formula  symmetry  theory  result
trigonal Cs$_{3}$Na$_{2}$CeBr$_{9}$  P-3m1  r2SCAN+rVV10  electron effective mass m$_{n}$* (density of states) 27 m₀; conduction-band effective DOS at room temperature 3.5e+21 cm⁻³; energy difference between the first and second conduction bands 0.16 eV; m$_{h}$ 2.9 m₀; DOS effective mass m*$_{DOS}$ (holes) 8.6 m₀; N$_{v}$ at room temperature 6.3e+20 cm⁻³
tetragonal HfRhAu  P4/nmm  r2SCAN  5d orbital population per Hf atom (occupied states) 2.9; occupied Hf 5d band center relative to the Fermi level -2.69 eV; 4d orbital population per Rh atom (occupied states) 8.4; occupied Rh 4d band center relative to the Fermi level -2.32 eV; 5d orbital population per Au atom (occupied states) 9.6; occupied Au 5d band center relative to the Fermi level -4.78 eV
orthorhombic Ba$_{5}$GeBi$_{2}$  Pnma  HSE06  computed E$_{g}$ 0.78 eV
monoclinic BaVN$_{3}$  P2$_{1}$/m  r2SCAN  DOS at E$_{F}$ 0.044 per eV per atom
monoclinic BiGa$_{2}$AlS$_{6}$  C2/c  r2SCAN  E above hull 107 meV/atom; cohesive energy 3.65 eV atom⁻¹; mass density 4.03 g/cc; SOC-corrected formation energy -0.685 eV atom⁻¹
tetragonal La$_{2}$MgIr$_{4}$As$_{3}$  P-4m2  r2SCAN  bulk modulus B$_{0}$ 149 GPa
Sr2CuO2F2  I4/mmm  r2SCAN  ΔE to next VB (same spin) 1.04 eV
triclinic C$_{8}$H$_{13}$NO$_{3}$  P-1  r2SCAN+rVV10  shortest H–O bond length 1.01 Å; shortest C–H bond length 1.09 Å; shortest C–O bond length 1.23 Å; shortest C–N bond length 1.28 Å